Q: What does mBJ give for Si8H19AlCl2N2 (P21) (remark: doubtful)?
A: The effective mass of electrons is 3.74 m0.

Q: What does GGA-PBEsol give for Lu3CuO6 (P-1) (+3% uniaxial strain along [010], other dimensions held)?
A: The effective mass of electrons is 1.83 m0.

Q: What does rVV10 give for C13H10N4O5 (C2, monoclinic) (remark: doubtful: the k-points may have missed a band edge, or a crossing of bands)?
A: The effective mass of electrons is 3.79 m0.

Q: What does rSCAN give for Pb2HfZrO6 (P4/mmm, tetragonal) (remark: doubtful)?
A: The effective mass of electrons is 0.29 m0.

Q: What does GGA-PBEsol give for SrSbO3 (C2/m)?
A: The effective mass of electrons is 0.34 m0.

Task: estimate the WC result for SrCaTi4O10 (P1, triclinic) (remark: doubtful).
Answer: effective mass of electrons 1.25 m0

Q: What does GGA-PBEsol give for Pb4ZnS3Se2 (I4mm, tetragonal) (on the lattice of Pb4CdS3Se2) (remark: doubtful: the gap is so narrow that the bands may be inverted)?
A: The effective mass of electrons is 0.22 m0.

Q: What does GGA-PBEsol give for CaSnCl6 (P312, trigonal) (remark: doubtful)?
A: The effective mass of electrons is 0.58 m0.

Q: What does r²SCAN give for GaAsAl4N2P4 (Cm)?
A: The effective mass of electrons is 0.42 m0.

Q: What does GGA-PBEsol give for Ag4SiGeS6 (Cm) (at 6 GPa)?
A: The effective mass of electrons is 0.24 m0.

Task: estimate the MVS result for Be2CuScTe4 (Ama2).
Answer: effective mass of electrons 1.12 m0

Q: What does GGA-PBEsol give for In2AlGa2P4As (Cm, monoclinic)?
A: The effective mass of electrons is 0.09 m0.

Q: What does r2SCAN+rVV10+SOC give for CS14 (R-3m, rhombohedral)?
A: The effective mass of electrons is 0.56 m0.

Task: estimate the PBEsol+D3(BJ) result for C2H5F6N2Bi (P2_1/c, monoclinic).
Answer: effective mass of electrons 1.96 m0

Task: estimate the GGA-PBEsol result for Mg2Al2MnS6 (C2/m, monoclinic).
Answer: effective mass of electrons 0.67 m0

Task: estimate the r²SCAN result for KBaBi (F-43m, cubic).
Answer: effective mass of electrons 0.21 m0